Calculated properties

silicon carbide (SiC) in F-43m, W_Si at the Si core of the Lomer edge dislocation, Burgers vector 1/2⟨110⟩, line along ⟨110⟩, glide plane (001), core structure: 5/7 ring, one defect per 12.3 Å of line by r2SCAN (remark: the crystal between the cell's cores is strongly sheared) → dNN(W) at the dislocation core, q = +2 1.93 angstrom, Loewdin partial charge of the tungsten atom at the dislocation core, for overall defect charge +2 1.23 e, separation between the most favourable binding site and the centre of the dislocation core in charge state +2 2.4 angstrom, excess Voronoi volume of its most stable site in the clean dislocation core, for charge state +2 12.6 %
interstitially incorporated W in amorphous LaAlO₃, in the +2 charge state, mean over the most stable site of each cell by r2SCAN (remark: this method missed its lab check; a learned potential made the glass) → nearest-neighbour distance from W 1.92 angstrom